Simulation summary

Si(110) surface with all other sites capped by H, band of the Si-H stretch of SiH bonded to Ge and two Si (one mode per cell) at the reacting site after the step SiH2Cl* → SiH* + HCl(g) (at two bonded surface atoms (Ge-SiH2Cl and Ge-H)), A_cell = 1.3 nm² / PBEsol (remark: not checked against measurements; the product may have lower forms; rough, from few k-points) / total in-plane IR intensity per cell (both components added): 70 km/mol
amorphous SiO2 surface carrying 4.1 × 10¹⁴ OH/cm², band of the Si-O stretch of OH bonded to Si (mixed with the motion of the slab's own bonds; 3 modes per cell) at the reacting site before the step O-H* + Si(nPr)(OMe)3 → O-Si(nPr)(OMe)2* + MeOH, A_cell = 1.5 nm² / rev-vdW-DF2 (remark: not checked against measurements; one small patch, and a learned potential made the glass; less sure, as it couples to atoms that were held) / IR intensity per cell from the dynamic dipole normal to the surface: 98 km/mol